First-principles data

Crystal	System	Functional	Remark	Result
NiCl_ad → Ni_ad + Cl_ad on NiAl (110) (Al/Ni termination)	-	optB88-vdW//rev-vdW-DF2	this method puts whole depositions too far uphill	energy of reaction with all species adsorbed separately 0.42 eV
MoO2(NH2)Br* → MoO2(NH)Br* + H* on the Mo/N-terminated β-Mo2N(001) surface	-	rev-vdW-DF2	this method puts whole depositions too far uphill; the program warned about an electronic state	energy of reaction with all species adsorbed separately 0.42 eV
reaction RuF4* → RuF3* + F* on Al-terminated RuAl(100) precovered with 11.2 F per nm²	slab cell with a surface area of 1.07 nm²	RPBE//rev-vdW-DF2	this method puts whole depositions too far uphill; the surface itself rearranges; the layer rearranges into a higher form than its reference, and a lower one may exist	energy of reaction with all species adsorbed separately 0.10 eV
I atom transfer from adsorbed SiH2I to the Si-terminated C54-TiSi2(111) surface, leaving SiH2*	-	optB88-vdW//rev-vdW-DF2	not checked against measurements	energy of reaction with all species adsorbed separately -0.15 eV
reaction Cu(acac)* → Cu* + acac* on Cu(111)	acac: acetylacetonate	optB88-vdW//rev-vdW-DF2	this method puts whole depositions too far uphill	energy of reaction with all species adsorbed separately 0.53 eV
germanium (100)-(2×1) with a single chlorine on each dimer atom	etch step (*Ge)GeCl3 → *GeCl + GeCl2(g) (GeCl2 leaving; once the site has reacted with 2 Cl2), 1.28 nm² slab cell	rev-vdW-DF2//r²SCAN+rVV10	r2SCAN+rVV10 missed its lab check on desorption; includes the strain of a crowded layer	reaction energy including product desorption 0.03 eV; desorption energy of the volatile product 0.26 eV
the reaction CH3C(C)CC(CH2)CH2* → CH3C(C)CC(CH)CH2* + H* on Ru(10-15)	-	rev-vdW-DF2	not checked against measurements	energy of reaction with all species adsorbed separately -0.08 eV
Mo(PF)F2(a) → Mo(PF)F(a) + F(a) on the Mo(110) facet	-	RPBE//rev-vdW-DF2	this method puts whole depositions too far uphill	energy of reaction with all species adsorbed separately -0.07 eV
BHCl(a) → BH(a) + Cl(a) on the Co(0001) facet	-	optB88-vdW//rev-vdW-DF2	not checked against measurements	energy of reaction with all species adsorbed separately -0.32 eV
Co(CO)3(NO)(ads) → Co(CO)3(ads) + NO(ads) on CoSi2(111) (Si termination, O precoverage 2.7 nm⁻²)	slab cell with a surface area of 1.12 nm²	optB88-vdW//rev-vdW-DF2	this method puts whole depositions too far uphill; the surface itself rearranges	energy of reaction with all species adsorbed separately -2.00 eV
reaction AlH(CH3)2Cl* + TaCl4* → Ta(CH3)Cl4* + AlH(CH3)Cl* on the Al-terminated Al3Ta(110) surface	-	optB88-vdW//rev-vdW-DF2	this method puts whole depositions too far uphill; the program warned about an electronic state	energy of reaction with all species adsorbed separately 0.59 eV
amorphous phase of Al2O3	reaction Al-O + H2O → Al-OH + H-O of one molecule with one Al-O bond, a single typical 1.78 Å bond between the attacked Al (bound to 5 O) and the leaving O (bound to 3 Al, angles to the bond 129° and 136°)	rev-vdW-DF2 on r²SCAN+rVV10 geometries	the same calculation in r2SCAN+rVV10 missed its lab check on reaction energies; a learned potential made the glass; other bonds change too; the search is unsure in glasses with a metal; the attacked bond doesn't fully break	net reaction energy E_rxn (reference: molecule in vacuum and empty glass matrix, negative values favorable) 0.50 eV
SiC (4H polytype, (0001) surface, one H bound to each top Si)	reaction Si-H* + MoO2Cl2 → Si-(MoO2Cl2·H)*, in-plane cell area 0.98 nm²	optB88-vdW//r²SCAN+rVV10	not checked against measurements; on the hexagonally stacked one of this polytype's two terraces	reaction energy to the adsorbed products, relative to the separated reactants -0.74 eV
bare (110) face of tungsten	reaction Zr(NMe2)4 → C8H23N4Zr* + H* (by C-H scission; Zr(NMe2)4 = tetrakis(dimethylamido)zirconium) at a full inhibitor layer of bis(dimethylamino)dimethylsilane (bound by SiMe2(NMe2)2 → SiC4H12N* + C2H6N*; 1.3 per nm²), in-plane cell area 1.48 nm²	optB88-vdW//r²SCAN+rVV10	not checked against measurements; other bonds change too	reaction energy to the adsorbed products, relative to the separated reactants -0.21 eV
the reaction N(CH3)3* → CH3N(CH2)CH3* + H* on Ni-terminated δ-Ni2Si(100) (axes b < a < c)	-	r²SCAN+rVV10//rev-vdW-DF2	not checked against measurements	energy of reaction with all species adsorbed separately 0.50 eV
reaction Ti(N(CH3)2)2(C2H5)Cl* + H* → Ti(N(CH3)2)2Cl* + C2H6* on Al-terminated Al3Ti(110)	-	RPBE//rev-vdW-DF2	this method puts whole depositions too far uphill	energy of reaction with all species adsorbed separately -1.51 eV